Simulation summary

VMn4Mo5 (P4/mmm) by PET-OMat-S (machine-learned potential) → bulk modulus 195 GPa
Mn₂Ir₃Ge (No. 164), at p = 6 GPa by MACE-MPA-0 (machine-learned potential) → bulk modulus 276 GPa
Mg3Y3RhCuZn (P-62m) by PET-OMat-S (machine-learned potential) → bulk modulus 58 GPa
La2Pd2Cu (C2/m) by PET-MAD-S 1.6 (machine-learned potential) → bulk modulus 40 GPa
AgHg2GaSe2S2 (P1) by PET-OMAD-S (machine-learned potential) → bulk modulus 56 GPa
VAu₆Cu (No. 123) by MACE-MPA-0 (machine-learned potential) → bulk modulus 128 GPa
Au2LiSb (P4/mmm) by PET-MAD-S 1.6 (machine-learned potential) → bulk modulus 83 GPa
Fe5Pt6Pd (Cmmm) by PET-OMat-S (machine-learned potential) → bulk modulus 185 GPa
Hf4IrRh3As4 (P-43m) by r2SCAN → bulk modulus 170 GPa
Au₇Co (No. 225) by SevenNet-l3i5 (machine-learned potential) (remark: not the ground state) → bulk modulus 152 GPa
Mn₂STe (No. 26) by MACE-MPA-0 (machine-learned potential) → bulk modulus 37 GPa
MoWCr₁₀ (No. 2) by PET-OMat-S (machine-learned potential) → bulk modulus 219 GPa
SrCaO4 (C2) by MACE-MPA-0 (machine-learned potential) → bulk modulus 86 GPa
Cs2RuCl2Br4 (I4/mmm) by SevenNet-0 (machine-learned potential) (remark: doubtful: it relaxed to a cell whose proportions differ from the given one's by over 8%) → bulk modulus 8 GPa
Sr₂Cu₂Cr₂TeS₅ (No. 6) by PBEsol → bulk modulus 62 GPa
TaWIrCo₅ (No. 38) by PBEsol → bulk modulus 306 GPa
LiAgAl₂Se₄ (No. 82), lattice parameters set to LiAgGa₂Se₄ values by HSE06 → bulk modulus 45 GPa
VFe2 (Fd-3m) by PBEsol (remark: doubtful) → bulk modulus 224 GPa
CaCoFeGe2 (I-4m2) by PET-OMat-S (machine-learned potential) → bulk modulus 90 GPa
MgYAu₂ (No. 38) by r2SCAN → bulk modulus 81 GPa
SrPdCl₆ (No. 148) by SevenNet-l3i5 (machine-learned potential) → bulk modulus 19 GPa
VRe7 (P4/mmm), on the lattice of VW7 by r2SCAN → bulk modulus 268 GPa
CuGa₂Te₄ (No. 39) by MACE-MPA-0 (machine-learned potential) → bulk modulus 28 GPa
ZrCdAl₂ (No. 123) by MACE-MPA-0 (machine-learned potential) → bulk modulus 97 GPa
Cs2Hg2Te3 (C2/m) by PET-OMat-S (machine-learned potential) → bulk modulus 11 GPa
Ne (No. 194), at p = 1.5 GPa by rVV10 → bulk modulus 13 GPa; vs expt.: Ne (solid, Fm-3m) at ambient pressure: bulk modulus = 1 GPa (isothermal)
Lu₂C (No. 164) by PET-OMat-S (machine-learned potential) → bulk modulus 60 GPa
In4TeS3 (C2/m), Cm order with 50% unlike pairs by PET-MAD-S 1.6 (machine-learned potential) → bulk modulus 27 GPa
MgH₁₂TeO₉ (No. 146) by r2SCAN → bulk modulus 37 GPa
Hf3MoCo2Ge3 (Amm2) by HSE06 → bulk modulus 183 GPa
K2PdH6 (Fm-3m) by HSE06 → bulk modulus 16 GPa
CrTa₄NbGe₆ (No. 10) by r2SCAN → bulk modulus 141 GPa